First-principles data

unsupported (100) nanosheet comprising 6 cationic layers of m-ZrO2 (P21/c), 1 HCl adsorbed on each surface per 28 Å² cell / r²SCAN+rVV10 (remark: not checked against measurements) / change from the bulk in the spacing between cation layers 1 and 2 (counted from the surface, mean of both faces): 0.2 % / change from the bulk in the spacing between cation layers 2 and 3 (counted from the surface, mean of both faces): 0.2 % / change from the bulk in the spacing between cation layers 3 and 4 (counted from the surface, mean of both faces): 0.0 %
free-standing Hf0.5Zr0.5O2 slab (parent phase: tetragonal P42/nmc, orientation: (001), cation layers: 6), Miller indices referred to a 3.6 × 3.6 × 5.2 Å cell, alternating Hf and Zr planes, 2 H2O adsorbed per 26 Å² cell on each surface / r²SCAN+rVV10 (remark: not checked against measurements; it may have no barrier to the lower form; only metastable) / change from the bulk in the spacing between cation layers 1 and 2 (counted from the surface, mean of both faces): 2.8 % / change from the bulk in the spacing between cation layers 2 and 3 (counted from the surface, mean of both faces): 1.9 % / change from the bulk in the spacing between cation layers 3 and 4 (counted from the surface, mean of both faces): 0.2 %
5-cation-layer unsupported (010) slab of polar Pmn2_1 HfO2, clean slab, indexed to a 3.4 × 5.1 × 3.8 Å bulk cell / r²SCAN+rVV10 (remark: this method missed its lab check) / change from the bulk in the spacing between cation layers 1 and 2 (counted from the face with the higher vacuum level): 1.1 % / change from the bulk in the spacing between cation layers 2 and 3 (counted from the face with the higher vacuum level): 0.3 % / change from the bulk in the spacing between cation layers 3 and 4 (counted from the face with the higher vacuum level): 0.3 % / change from the bulk in the spacing between cation layers 4 and 5 (counted from the face with the higher vacuum level): 5.7 %